Calculations on the gas-phase dissociative ionization e⁻ + GaF2Cl → GaF2 + Cl⁺ + 2 e⁻ with PBE0-D3(BJ)//ωB97X-D3(BJ) (remark: not checked against measurements) yield a thermochemical threshold energy at 0 K of 17.02 eV. Calculations on an isolated system of one neutral nickel atom and one neutral arsenic atom (lowest electronic state found, relative to the separate atoms) with scalar-relativistic CCSD(T) (remark: not checked against measurements) yield an interaction energy (1.3 Å apart) of 20.59 eV, an interaction energy (1.4 Å apart) of 11.72 eV, an interaction energy (1.5 Å apart) of 6.118 eV, an interaction energy (1.6 Å apart) of 2.622 eV, an interaction energy (1.8 Å apart) of -0.748 eV and an interaction energy (2 Å apart) of -1.702 eV. Calculations on a substitutional B impurity at the Al site adjacent to an Al vacancy in aluminium nitride (charge 0, spin 3/2, about C1 symmetry, nucleus: N with 3 Al at 1.86 to 1.88 Å, 3.51 Å from the atom with the most spin) with DD-PBE0 on HSE06 geometries yield an isotropic ¹⁴N hyperfine coupling a of 10.2 MHz, an axial ¹⁴N hyperfine coupling b (A∥ = a + 2b) of 10.9 MHz, a quadrupole coupling eQVzz/h of ¹⁴N of 4.74 MHz and a net spin on the atom (in its Voronoi cell) of 0.714 electrons. With DFT (r2SCAN), we obtain for the (10-11)[1-210] symmetric tilt grain boundary in hcp Zr (remark: not checked against measurements; r2SCAN puts another bulk phase lower) a work of separation to the crystal's plain, relaxed faces of 3.30 J/m². With optB88-vdW//r2SCAN+rVV10, we obtain for the reaction Si-H* + SiMe3(NMe2) → Si-NMe2* + SiHMe3 (SiMe3(NMe2) = (dimethylamino)trimethylsilane) on β-Si3N4(0001) with a mixed termination of Si-H at 6.0 nm⁻² and NH at 6.0 nm⁻² (1.50 nm² cell) (remark: r2SCAN+rVV10 missed its lab check on barriers) an activation barrier (from the adsorbed state) of 2.24 eV and a transition-state energy (relative to the separated reactants) of 1.52 eV. Calculations on the gas-phase reaction CH3C(NH)NH2 → CH3CN + NH3 with transition-state theory on PBE0-D3(BJ) with Lindemann falloff (remark: the same calculation in ωB97M-V missed its lab check on main-group rates) yield a log10 of the rate constant in s⁻¹ (300 °C, in 100 Pa of N2) of -11.2. With optB88-vdW//rev-vdW-DF2, we obtain for Al(CH2CHCH2)Cl(a) → AlCl(a) + CH2CHCH2(a), IrAl(110), Al/Ir termination (remark: the same calculation in rev-vdW-DF2 missed its lab check) an activation barrier from the adsorbed reactant of 0.36 eV. Calculations on the reaction SiH2Cl* → SiH2* + Cl* (decomposition of an adsorbed fragment; the group's Cl moves to a surface Si atom that is three or more bonds from its site, and its Si atom bonds to a surface Si atom that is two bonds from its site) at the two atoms of one dimer (Si-SiH2Cl and Si-Cl) on otherwise clean Si(001)-2×1, strained by +3.0% in its plane (2.51 nm² cell) with HSE06-D3(BJ)//r2SCAN+rVV10 (remark: not checked against measurements; a bare dimer is flat rather than buckled in some state; on this stretched face a flat dimer may be lower; the path was followed in a higher electronic state) yield a reaction energy of -0.58 eV. With TASK on r2SCAN+rVV10 geometries, we obtain for a wurtzite-phase Al0.67Sc0.33N(0001) layer between two aluminum (111) contacts held at the same potential (8 cation planes thick, ordered alloy with zigzag chains of the rarer cation, fcc Al strained to fit the film, abrupt single-domain model, with 1/3 N removed and 1/3 O added for each outermost cation at its top interface, polarized away from the top interface) (remark: not checked against measurements; an electrode reconstructed in the reference capacitor) a shift of the top interface's electron barrier from the stoichiometric interface's of -0.12 eV. Calculations on ZrB2 (P6/mmm) (AlB2-type structure, in shear on (0001) along [2-1-10], other stresses relaxed) with DFT (PBEsol) yield a true shear stress (at 1.4% shear strain) of 3.73 GPa, a true shear stress (at 3.5% shear strain) of 9.26 GPa, a true shear stress (at 7% shear strain) of 18.0 GPa, a true shear stress (at 10.5% shear strain) of 26.0 GPa, a true shear stress (at 14% shear strain) of 32.7 GPa and a true shear stress (at 17.5% shear strain) of 38.0 GPa. With B2GP-PLYP-D3(BJ)//ωB97X-D3(BJ), we obtain for the gas-phase ion-pair formation e⁻ + RhCp(SMe2) → Rh(SMe2)⁺ + Cp⁻ + e⁻ (remark: not checked against measurements; a ground state's spin is unsure) a thermochemical threshold energy at 0 K of 7.67 eV. Calculations on hexafluoroacetylacetone (enol) adsorbed on bare anatase TiO2(101) (coverage 0.86 per nm², intact) with r2SCAN+rVV10 (remark: not checked against measurements; at best metastable, as a reacted form is lower in r2SCAN+rVV10) yield an adsorption energy (negative if bound) of -1.21 eV. With PBE0-D3(BJ)//ωB97X-D3(BJ), we obtain for the gas-phase dissociative electron attachment e⁻ + Sn(NMe2)2 → Sn(NMe2) + NMe2⁻ (remark: not checked against measurements) a thermochemical threshold energy at 0 K of 2.01 eV. Calculations on a Zn atom (bonded to 4 O; 2.19 Å from the defect) at an O vacancy (charge +2; the missing O was bonded to 3 In and 2 Zn; nearest metals Zn at 2.2 Å, In at 2.4 Å, In at 2.4 Å, Zn at 2.4 Å and In at 2.6 Å) in amorphous In-Zn mixed oxide with a molar In-to-Zn ratio of 1:2 with HSE06 on r2SCAN geometries (remark: such values missed their lab check; a learned potential made the glass; the sign means little, as η is near 1) yield a quadrupole coupling C_Q of ⁶⁷Zn of -12.5 MHz. With DFT (r2SCAN), we obtain for V_O–N complex near the a-HfO2/a-InGa3Zn2O8 interface (1.0 Å into the amorphous HfO2 from interface 1) (remark: one site in one model; includes a wider rearrangement of the stack; a lower structure may be missing; not checked against measurements) a binding energy (positive if bound) relative to a free N atom (charge +2 before and after) of 1.97 eV, a binding energy (positive if bound) relative to a free N atom (Fermi level at the VBM of amorphous InGa3Zn2O8) of 4.94 eV, a binding energy (positive if bound) relative to a free N atom (Fermi level at mid-gap of amorphous InGa3Zn2O8) of 3.23 eV and a binding energy (positive if bound) relative to a free N atom (Fermi level at the CBM of amorphous InGa3Zn2O8) of 2.92 eV. Calculations on a substitutional Ga impurity at the Si site in 4H-carborundum (4H polytype, hexagonal (h) Si site, charge -1, no free-carrier scattering, 1e20 defects/cm³, averaged over directions) with r2SCAN + T-matrix and Boltzmann transport (remark: this method missed its lab check on dopants that give free carriers; the defect's scattering is probably a little low) yield a lattice thermal conductivity at 200 K of 378 W/(m K), a lattice thermal conductivity at 400 K of 153 W/(m K) and a lattice thermal conductivity at 600 K of 102 W/(m K). Calculations on the gas-phase dissociative electron attachment e⁻ + HMe-amd → CH3NC(CH3)NH⁻ + CH3 (parent molecule: N,N'-dimethylacetamidine) with CCSD(T)//ωB97X-D3(BJ) (remark: not checked against measurements) yield a thermochemical threshold energy at 0 K of 1.37 eV. Calculations on interstitial Al in MgO (Fm-3m) with HSE06 + a hydrogenic model with r2SCAN's band mass (remark: a lower state may be missing; the host's gap may be too narrow; this method missed its lab check) yield a transition level above valence band (+1/0) of 6.49 eV and a transition level below conduction band (+1/0) of 0.05 eV. With LAK on r2SCAN geometries, we obtain for a Ga atom (neighbours O at 1.78, 1.85 and 1.85 Å; nearest metal In at 3.01 Å; 1.67 Å from the defect) at an O vacancy (charge +1; the missing O was bonded to 1 In, 1 Ga and 1 Zn; nearest metals Ga at 1.7 Å, In at 2.0 Å, Zn at 2.5 Å, Ga at 3.2 Å and Ga at 3.5 Å) in amorphous In-Ga-Zn oxide (In:Ga:Zn = 1:4:1) (remark: not checked against measurements; a learned potential made the glass; the isotropic part lacks core polarization; this form is never the stable one in HSE06) an isotropic ⁶⁹Ga hyperfine coupling of 750 MHz, a principal ⁶⁹Ga hyperfine value (smallest in size) of 693 MHz, a principal ⁶⁹Ga hyperfine value (middle in size) of 697 MHz and a principal ⁶⁹Ga hyperfine value (largest in size) of 859 MHz. With DFT (r2SCAN), we obtain for interstitial O2 in amorphous In-Ga-O (In:Ga = 2:1) (at a site beside a void where it rests at charge 0 as a triplet O2 molecule, with O bonded to Ga at 2.33 Å, and O bonded to In at 2.41 Å, Fermi level at the conduction band minimum, against O2 gas) (remark: a learned potential made the glass; not checked against measurements, and a related check on crystals missed; without dispersion; one site in one model) a formation energy (charge 0) of 1.63 eV and a formation energy (charge -1) of 0.74 eV. With B2GP-PLYP-D3(BJ)//ωB97X-D3(BJ), we obtain for the Sn(OH)2 + O⁻ channel of DEA to gaseous SnO(OH)2 (remark: not checked against measurements) a thermochemical threshold energy at 0 K of 0.99 eV. Calculations on wurtzite AlN with 6.25% Mg on the cation sublattice compensated by V_N on 2.08% of N sites (stress-free, one quasi-random Al45Mg3N47 cell, single domain) with DFT (PBEsol) (remark: not checked against measurements) yield a piezoelectric constant e33 of 1.70 C/m², a piezoelectric constant e31 of -0.60 C/m², a piezoelectric constant e15 of -0.36 C/m² and a piezoelectric constant e31,f of a clamped film of -1.18 C/m². Calculations on ZrBe2 (No. 191) (r2SCAN structure) with hybrid DFT (HSE06) (remark: the lattice has imaginary phonons at 295 K in one or more functionals) yield a product ρλ of resistivity and mean free path (constant mean free path, along a) of 12.0 ×10⁻¹⁶ Ω m², a product ρλ of resistivity and mean free path (constant mean free path, along c) of 7.13 ×10⁻¹⁶ Ω m² and a product ρλ of resistivity and mean free path (constant mean free path, from the conductivity's mean over directions) of 9.77 ×10⁻¹⁶ Ω m². Calculations on MoOBr3 adsorbed on Si-terminated t-MoSi2(112) with rev-vdW-DF2 (remark: this method missed its lab check on binding energies; some starts fell apart, so it may be short-lived) yield a harmonic free energy of adsorption at 10 Pa (200 °C) of -2.15 eV, a harmonic free energy of adsorption at 10 Pa (300 °C) of -1.84 eV and a harmonic free energy of adsorption at 10 Pa (400 °C) of -1.53 eV.